formula; system; method; remark; quadrupole coupling C_Q of ¹⁷O [MHz]; field-gradient asymmetry η
underdense amorphous InGaZnO₄ of density 5.53 g/cm³; "O atom (bonded to 1 In, 1 Ga and 2 Zn; to 1 In, 1 Ga and 1 Zn without the defect; 3.66 Å from the defect) at interstitial H (charge -1; as H on metal; nearest metals Ga at 1.7 Å, Ga at 2.0 Å, Zn at 2.9 Å, Ga at 2.9 Å and Ga at 3.4 Å)"; r²SCAN; "such values missed their lab check; a learned potential made the glass; usually not the lowest form at this charge; includes a lasting rearrangement of the glass"; -4.32; 0.38